Calculated properties

GeBr₂ (Fd3̄m) | r²SCAN | ΔEf -0.55 eV per atom
TiIn₂Sn (Pbam) | r²SCAN | ΔEf -0.19 eV per atom
GeMoO₄ (C2/m) | r²SCAN | ΔEf -1.94 eV per atom
Pb₅(PO₄)₂(P₂O₇) (R3̄m) | r2SCANh | ΔEf -2.02 eV per atom
AgGeF₃ (P3) | r²SCAN | ΔEf -1.91 eV per atom
EuNi₃N₃ (P4/nmm) | r²SCAN | ΔEf -0.15 eV per atom
Sr₄HfTiO₈ (P4/mbm) | r²SCAN | ΔEf -3.39 eV per atom
CuGa₂VN₄ (Pc) | r²SCAN | ΔEf -0.51 eV per atom
Rb₄NaGeO₃(NH)(NH₂) (C2/c) | r²SCAN | ΔEf -1.05 eV per atom
Be₇C₂N₂ (R3m) | r²SCAN | ΔEf -0.63 eV per atom
Ni3Ga2Sb4 (P-3m1) | r2SCAN+rVV10 | ΔEf -0.10 eV per atom
TaPd₂Ge₃ (Pbam) | r²SCAN | ΔEf -0.25 eV per atom
SrY₃HfN₅ (R3m) | r²SCAN | ΔEf -1.77 eV per atom
CrMoO₃ (P3̄) | r2SCAN+U | ΔEf -2.14 eV per atom
Ag₄CdFe₂SnO₈ (P1) | r²SCAN | ΔEf -1.09 eV per atom
MgZn₂BeTe₄ (I4̄) | r²SCAN | ΔEf -0.64 eV per atom